First-principles data

compound & symmetry & case & theory & lattice constant a [Å] & lattice constant c [Å] & density [g/cm³] & mean distance to the nearest neighbour [Å] & shortest distance from Se to its first shell of neighbours [Å] & longest distance from Se to its first shell of neighbours [Å] \\
\hline
trigonal Zn$_3$Hg$_3$S$_5$Se & P3m1, no. 156 & ε$_{biax}$ = +2% in the (0001) plane & DFT-PBEsol & 4.046 & 19.68 & 6.173 & 2.419 & 2.444 & 2.613 \\